Calculated properties

compound	space group	system	method	remark	result	observed
Sc3In2Al2N7	No. 166	-	DFT-r2SCAN	-	a-axis length 3.131 Å; unit-cell parameter c 53.86 Å	-
Sc2AgGa2 (010) surface	No. 12	6.3 Å film	DFT-r2SCAN	-	E_surf 1.53 J/m2	-
La2Rh3GaSi4	No. 115	neutral vacancy on the Rh sublattice (4-fold site), 30-atom cell	HSE12s	-	density of states within about 0.4 eV of the Fermi energy 0.369 states/eV per atom	-
Sn4Ge2STe5	No. 156	neutral antisite Ge on the Te sublattice (site 1 of 5), 36-atom cell, from the pure elements	DFT-PBEsol	doubtful: the cells may differ in a second way, such as a distortion that only some of them made, so their differences needn't come from the stated change	formation energy E_f 1.09 eV	-
VNiGa	P63/mmc	(11-20) surface, 4.1 Å film	HSEsol+SOC	-	density of states within about 0.2 eV of the Fermi energy 0.728 states/eV per atom	-
MgIr2O6 (001) surface	No. 136	13.9 Å film	DFT-PBEsol	-	density of states within about 0.2 eV of the Fermi energy 0.564 states/eV per atom	-
BaCoO2 (10-10) surface	No. 152	6.6 Å film	PBEsol+U+SOC	-	magnetic moment per atom 0.75 μB per atom	-
Ca4Cu	P-1	neutral B interstitial, 30-atom cell	DFT (LDA)	-	density of states within about 0.4 eV of the Fermi energy 1.028 states/eV per atom	-
PdAuSb2 (10-10) surface	No. 164	11.1 Å film	MACE-MPA-0 (machine-learned potential)	-	E_surf 0.45 J/m2	-
TaW5 (100) surface	No. 12	4.8 Å film	EAM (force field)	-	E_surf 2.94 J/m2	-
Li2MgZnN2	R3m	-	r2SCAN+D4	-	electron effective mass 0.22 m₀	-
CaGa4O7	No. 15	Pd at the Ga position (site 1 of 2), 12.5% Pd	DFT-PBEsol	-	total spin magnetic moment of the cell 1 Bohr magnetons; maximum atom-resolved spin moment 0.450 Bohr magnetons	-
eta-Ti3N2	-	-	rMS-RPBEl	-	density of states within about 0.2 eV of the Fermi energy 0.406 states/eV per atom	-
Ba3ScPb2O9	No. 164	Cd at the Pb position, 1 in 4	DFT-PBEsol	-	energy of substitution 2.44 eV	-
La2AsSe	No. 123	-	OFR2	-	calculated bandgap energy 0.00 eV	-
W2MoCo3	No. 25	-	DFT-HSE06	doubtful: it includes the strain energy of another functional's geometry	ΔHf 0.63 eV/atom	-
WCu4Al3	-	(110) film, about 8 Å thick, with Pt for the outermost Al	rev-vdW-DF2	-	vacuum work function 5.06 eV	-
ScSe (11-20) surface	No. 187	9.0 Å film	PET-MAD-S 1.6 (machine-learned potential)	-	E_surf 1.09 J/m2	-
Pd2NiTe4	C2/m	-	BLYP	-	calculated bandgap energy 0.00 eV	-
ZrS	No. 129	Ti at the Zr position, 1 in 16	HISS	-	density of states within about 0.4 eV of the Fermi energy 0.438 states/eV per atom	-
Ca4HfNb3N8	R-3m	-	DFT (LDA)	-	density of states within about 0.4 eV of the Fermi energy 0.307 states/eV per atom	-
Zr2Sn (100) surface	No. 129	10.2 Å film	DFT-r2SCAN	-	density of states within about 0.2 eV of the Fermi energy 1.203 states/eV per atom	-
TiRuNiAl	No. 216	neutral vacancy on the Ni sublattice, 32-atom cell, from the pure elements	DFT-PBEsol	-	formation energy E_f 1.57 eV	-
MnNi2S6	No. 12	sheet, 1 layer	DFT (LDA)	doubtful: it includes the strain energy of another functional's geometry	ΔHf -0.39 eV/atom	-
Pt3Cu2Al10	C2/m	neutral Al-on-Pt antisite (site 1 of 2), 45-atom cell	rVV10	-	density of states within about 0.4 eV of the Fermi energy 0.335 states/eV per atom	-
NaLa2TaO6	No. 146	neutral vacancy on the La sublattice (site 1 of 2), 30-atom cell	DFT-r2SCAN	-	total spin magnetic moment of the cell 3 Bohr magnetons	-
Si8C7Ge	Amm2	neutral C vacancy (site 2 of 4), 32-atom cell	DFT-PBEsol	-	density of states within about 0.4 eV of the Fermi energy 0.102 states/eV per atom	-
Ta5V2C7	No. 166	W at the Ta position (site 3 of 3), 20% W	rev-vdW-DF2	-	density of states within about 0.4 eV of the Fermi energy 0.439 states/eV per atom	-
RuPtAl4	R-3m	(11-20) surface, 6.2 Å film	AM05	doubtful: it includes the strain energy of another functional's geometry	E_surf 1.56 J/m2	-
B2PSb	R3m	(11-20) surface, 3.5 Å film	sX-LDA	-	calculated bandgap energy 1.66 eV	-
K2Sn2S5	C2/c	Cl substituting for S (site 1 of 3), 1 in 20	HSE03	doubtful: the moment doesn't fit the electron count, so bands are partly filled on this k-mesh	calculated width of the largest electronic gap close to EF 1.465 eV; calculated HOMO-LUMO gap 0.000 eV; total spin magnetic moment of the cell 0.506 Bohr magnetons; maximum atom-resolved spin moment 0.061 Bohr magnetons	undoped K2Sn2S5 (monoclinic, C2/c): band gap = 2.36 eV
TaNb2Ge6	C222	Sn substituting for Ta, 1 in 4	DFT-r2SCAN	-	density of states within about 0.4 eV of the Fermi energy 0.357 states/eV per atom	-